First-principles data

Cu5IrZr6 (space group Cmmm, orthorhombic), (010)-oriented surface, 6.8 Å thick by r²SCAN -> mean nearest-neighbor separation 2.740 Å, slab thickness d between the centres of the outermost atoms 4.540 Å, shortest interatomic distance d_min 2.651 Å
Ca8Rh (space group Fm-3m), (111) surface, 12.7 Å film by r²SCAN -> mean nearest-neighbor separation 2.994 Å, slab thickness d between the centres of the outermost atoms 9.538 Å, shortest interatomic distance d_min 2.709 Å
SrS3 (space group Aea2), (010) surface, 16.1 Å film by HSE06 -> mean nearest-neighbor separation 2.298 Å, slab thickness d between the centres of the outermost atoms 14.87 Å, shortest interatomic distance d_min 2.063 Å
GaBNP (space group P3m1, trigonal), (11-20)-oriented surface, 6.4 Å thick by HSE06 -> mean nearest-neighbor separation 1.695 Å, slab thickness d between the centres of the outermost atoms 5.270 Å, shortest interatomic distance d_min 1.397 Å
PtTl2Cl4Br2 (space group I4/mmm, tetragonal), (101)-oriented surface, 22.8 Å thick by HSE06 -> mean nearest-neighbor separation 2.597 Å, slab thickness d between the centres of the outermost atoms 20.75 Å, shortest interatomic distance d_min 2.316 Å
Zn2Zr3O (space group P4_132, cubic), (001)-oriented surface, 3.6 Å thick by r²SCAN -> mean nearest-neighbor separation 2.269 Å, slab thickness d between the centres of the outermost atoms 2.855 Å, shortest interatomic distance d_min 2.038 Å
CuHfSi2 (space group P4/nmm, tetragonal), (100)-oriented surface, 9.1 Å thick by r²SCAN -> mean nearest-neighbor separation 2.464 Å, slab thickness d between the centres of the outermost atoms 7.540 Å, shortest interatomic distance d_min 2.261 Å
SnNi3Pt4 (space group I4/mmm, tetragonal), (100)-oriented surface, 5.8 Å thick by PBEsol -> mean nearest-neighbor separation 2.571 Å, slab thickness d between the centres of the outermost atoms 4.475 Å, shortest interatomic distance d_min 2.513 Å